Simulation summary

compound  symmetry  case  theory  remark  energy of formation [eV]
Ti2Mo2S7Te  P3m1  neutral Te-on-S antisite (site 6 of 7), 36-atom cell, from the pure elements  MACE-MPA-0 (machine-learned potential)  doubtful: it includes the strain energy of another functional's geometry  1.20